Simulation summary

We ran r²SCAN+D3(BJ) on WCl6 in R-3 (+6.75% shear strain between [1-100] and [11-20]) (remark: doubtful) and found that its electron effective mass m* is 1.30 m_0.

When C6Br6 in P21/c is calculated with optB88-vdW, the electron effective mass m* is 0.64 m_0.

We ran TASK on CH4N2O in P21212 (at 1 GPa) (remark: doubtful) and found that its electron effective mass m* is 4.07 m_0.

We ran r2SCAN on hafnium titanium oxide (HfTi3O8) in C2/m, No. 12 (remark: doubtful) and found that its electron effective mass m* is 1.00 m_0.